Within DD-PBE0 on HSE06 geometries, N on O's site next to interstitial Cu in alpha-quartz SiO2 (P3221) (charge -1, spin 1/2, about C1 symmetry, nucleus: O with 2 Si at 1.61 to 1.62 Å, 3.11 Å from the atom with the most spin) (remark: this charge is never the stable one) is found to have a ¹⁷O Fermi contact term of -7.54 MHz, a ¹⁷O anisotropic hfi parameter (A∥ − a)/2 of -1.00 MHz, an electric quadrupole interaction constant eQV_zz/h of O-17 of -5.77 MHz and a net spin within the atom's Voronoi cell of 0.011 electrons.
Within r2SCAN on HSE06 geometries, a hafnium–oxygen divacancy in ferroelectric orthorhombic hafnia (charge -3, spin 1/2, on the O site with 3 Hf at a mean 2.10 Å, about C1 symmetry, nucleus: O with 3 Hf at 2.05 to 2.16 Å, 2.11 Å from the atom with the most spin) (remark: the electron may be partly the host's own; in a test radical the isotropic part was over 25% off the all-electron value) is found to have a ¹⁷O Fermi contact term of -10.3 MHz and a ¹⁷O anisotropic hfi parameter (A∥ − a)/2 of -1.70 MHz.